Calculated properties

According to DFT-PBEsol, InGa₂ (space group I4/mmm) (+3% isotropic strain within the (001) plane) (remark: doubtful: the k-mesh, or the interpolation on it, may be too coarse) has a strain energy of 9.174 meV/atom and an average in-plane stress (tensile positive) of 2.046 GPa.
At the DFT-PBEsol level, Mg2GeSe4 (space group Fd-3m) (-0.75% biaxial strain in the (001) plane) shows a strain energy of 0.603 meV/atom and an average in-plane stress (tensile positive) of -0.548 GPa.
At the DFT-PBEsol level, CdHg₄SeTe₄ (space group Imm2) (-1% isotropic strain within the (001) plane) shows a strain energy of 0.829 meV/atom and an average in-plane stress (tensile positive) of -0.403 GPa.
According to EAM (force field), Ag₅Pd₃Al (space group Imm2) (-2.4% isotropic strain within the (010) plane) has a strain energy of 11.31 meV/atom and an average in-plane stress (tensile positive) of -4.743 GPa.